First-principles data

| formula | system | functional | remark | estimated asymptotic outward kinetic energy of Cl for an initial recoil energy of 4.993 eV [eV] | estimated asymptotic outward kinetic energy of Cl for an initial recoil energy of 6.125 eV [eV] |
|---|---|---|---|---|---|
| H-terminated Si0.5Ge0.5(100)-(2×1), one H per dimer atom, with Cl replacing H at 1.6 nm⁻² | recoil ejection of Cl from the surface, kick along the outward normal to the Cl atom, which has 1 Cl-Si bond to the surface and is outermost, 1.22 nm² cell at 0 K | r2SCAN molecular dynamics | not checked against measurements | 0.15 | 1.49 |